MnTlSn in I4mm, tetragonal was studied in LDA, where its C13 equals 48.97 GPa, its C33 equals 62.04 GPa and its C44 equals -26.41 GPa.

Hf6N2O in P-31m, trigonal (under an applied pressure of 2.5 GPa) was studied in AM05, where its volume equals 14.7 Å3/atom.

La2W4SiGe3C2 in I4mm, tetragonal (under uniaxial strain of +0.8% in the [110] direction) was studied in PET-MAD-S 1.6 (machine-learned potential), where its volume equals 16.8 Å3/atom.

NaRa2O6Br in Fm-3m, cubic (in the NaRa2O6I lattice) was studied in GGA-PBEsol (remark: without LO-TO splitting), where its highest phonon wavenumber at q = 0 (without LO–TO splitting) equals 605 1/cm.

Within LDA, CaMg3O4 in Cmmm, orthorhombic (remark: doubtful: it includes the strain energy of another functional's geometry) is found to have an enthalpy of formation of -3.03 eV/atom.

Within SOGGA, ordered GaP0.4As0.6 in C2, monoclinic is found to have a harmonic average of the effective mass of holes over crystal directions of 0.143 m₀.

eta-AuSn4 in Ccce, orthorhombic was studied in optB88-vdW, where its lowest zone-center optical phonon frequency (negative if imaginary) equals 31.97 1/cm.

Within r²SCAN, HfRuNiSi2 in I-4m2, tetragonal is found to have a volume of 14.3 Å3/atom.